DFT results

WZnCa$_2$O$_6$ (No. 87) | DFT-r2SCAN | ΔE$_f$ -2.69 eV/atom
SnPb$_7$Se$_8$ (No. 225) | SOGGA | mean atomic volume 27.7 Å³/atom
RuHfTa$_6$ (No. 47) | DFT-PBEsol | calculated E$_{gap}$ 0.00 eV
TaWN2 (P-6m2) | LDA (VWN) | mean density of states in a window of roughly ±0.2 eV centred on E$_F$ 0.411 states/eV per atom | Fermi velocity averaged over the Fermi surface 5.543 10⁵ m/s
PdHfSb (No. 189) | BLYP | calculated E$_{gap}$ 0.00 eV
Ga$_2$CuTi (No. 63) | DFT-r2SCAN | θ$_D$^el 376.0 K
Pd3Ag (Cmmm) | DFT (LDA) | mean density of states in a window of roughly ±0.2 eV centred on E$_F$ 1.150 states/eV per atom | Fermi velocity averaged over the Fermi surface 3.296 10⁵ m/s
VZrSnS$_6$ (No. 156) | rev-vdW-DF2 | net magnetic moment μ 0.11 μB per atom